HfNbMo2 [Fm-3m] was studied in r2SCAN, where its 5d-projected local density of states at the Fermi level per eV per hafnium atom equals 0.82, its 4d-projected local density of states at the Fermi level per eV per niobium atom equals 0.57 and its 4d-projected local density of states at the Fermi level per eV per molybdenum atom equals 1.22.